r2SCAN+D4 run on delafossite LaCuO2 [R-3m, No. 166] finished: E_form = -2.51 eV per atom
PBEsol+D3 run on ordered InSe0.5S0.5 [P-3m1, No. 164], two-dimensional structure, 1 layer (remark: doubtful: it includes the strain energy of another functional's geometry) finished: E_form = -0.48 eV per atom
GGA-PBE run on ordered Hf0.5Ti0.5Si2 [F222, No. 22] finished: E_form = -0.51 eV per atom
MACE-MPA-0 (machine-learned potential) run on PbCdBr4 [P2/m, No. 10] (remark: doubtful: it includes the strain energy of another functional's geometry) finished: E_form = -1.04 eV per atom
r²SCAN run on SnGe2Si5 [Amm2] (remark: doubtful: it includes the strain energy of another functional's geometry) finished: E_form = 0.08 eV per atom
GGA-PBE run on ordered CaHf0.5Zr0.5S3 [Pmc21, No. 26] (remark: doubtful: it includes the strain energy of another functional's geometry) finished: E_form = -1.84 eV per atom
LDA run on WMoO6 [P4mm] finished: E_form = -2.40 eV per atom
r²SCAN run on Sc3InGa2N6 [C2/m] (remark: doubtful: it includes the strain energy of another functional's geometry) finished: E_form = -1.09 eV per atom
rev-vdW-DF2 run on α-germanium monoselenide [Pnma, No. 62] finished: E_form = -0.25 eV per atom; vs experimental value: formation enthalpy -50.3 kJ/mol (298.15 K)
GGA-PBE run on zirconium diarsenide [Pnma, No. 62] (remark: doubtful: it includes the strain energy of another functional's geometry) finished: E_form = -0.86 eV per atom
SevenNet-0 (machine-learned potential) run on In3Al3SbP2As3 [P31m, No. 157] finished: E_form = -0.32 eV per atom
LDA run on Zr3GeSi2N8 [Pm] (remark: doubtful: it includes the strain energy of another functional's geometry) finished: E_form = -1.24 eV per atom